When LiCu3Sn2O6 (#12) is calculated with the study of doping limits (r2SCAN, against HSE06's band edges), the n-type doping limit below the conduction band minimum is 0.19 eV. We ran the study of doping limits (r2SCAN+rVV10, against HSE06's band edges) on Na3ScGe2Se6 (#163) and found that its n-type doping limit below the conduction band minimum is 1.03 eV, its p-type doping limit above the VBM is 0.39 eV and its minimum of the electron and hole doping limits is 0.39 eV.